First-principles data

Mo₂Re₂S₅Se₃ (space group #8), +2.4% (100) biaxial strain | PBE+D3(BJ) | longest distance from Se to its first shell of neighbours 2.551 Å | strain normal to the (100) plane -1.455 %